Computed values

The reaction O-H* + Ru(EtCp)2 → O-Ru(EtCp)* + EtCpH (Ru(EtCp)2 = bis(ethylcyclopentadienyl)ruthenium) at a full inhibitor layer of (dimethylamino)dimethyl(octyl)silane (bound by SiMe2(nOct)(NMe2) + H* → SiC10H23* + C2H7N; 2.8 per nm²), less one molecule per cell, on a-SiO₂ with a surface OH coverage of 4.1 per nm² (A = 1.45 nm², P = 10 Pa) was studied in transition-state theory on optB88-vdW//r2SCAN+rVV10 (remark: not checked against measurements; one patch of a glass that a learned potential made; the reference layer relaxed to a lower form; the separated products may be too high; the slab has a lower form; with estimated vibrations), where its kB T² d ln k_des/dT for the gaseous product at 250 °C equals 1.04 eV and its base-10 logarithm of the product desorption rate constant in s⁻¹ at 250 °C equals 10.5. The reaction Si-H* + NiCp2 → Si-Ni(C5H5)* + CpH (NiCp2 = bis(cyclopentadienyl)nickel) on Si(100)-(2×1):H with one H per dimer atom (A = 1.18 nm², P = 10 Pa) was studied in transition-state theory on HSE06-D3(BJ)//r2SCAN+rVV10 (remark: r2SCAN+rVV10 missed its lab check on sticking probabilities; a spin crossing wasn't calculated; its electronic state is in doubt), where its Arrhenius activation energy of the reaction from the adsorbed state at 250 °C equals 1.20 eV, its decadic logarithm of the rate coefficient in s⁻¹ for reaction out of the adsorbed state at 250 °C equals -0.3, its common logarithm of the rate coefficient for the reverse process (per second) at 250 °C equals 10.7 and its log10 of the reactive sticking probability at 250 °C equals -11.6. Within r2SCAN+rVV10, the reaction Ru(tmm)(CO)3 → Ru(tmm)(CO)2* + CO* (Ru(tmm)(CO)3 = tricarbonyl(trimethylenemethane)ruthenium) at a full inhibitor layer of butanoic acid (bound by nPrCOOH → C4H7O2* + ½ H2; 6.1 per nm²), less one molecule per cell, on bare Cu(111) (1.48 nm² cell) (remark: not checked against measurements; the inhibitors move aside, over an unknown barrier) is found to have an adsorbed-product state energy with respect to the isolated reactants of 1.24 eV. Within r2SCAN+rVV10, the reaction [C3H5O]* + Hf(NMe2)4 → NMe2* + [C3H5O]Hf(NMe2)3* (Hf(NMe2)4 = tetrakis(dimethylamido)hafnium) at a full inhibitor layer of acetone (bound by acetone → C3H5O* + ½ H2; 4.7 per nm²), less one molecule per cell, on bare W(110) (1.48 nm² cell) (remark: not checked against measurements; an unconfirmed saddle) is found to have an ETS relative to the separated reactants of 0.90 eV and a transition-state energy relative to the adsorbed state of 1.85 eV.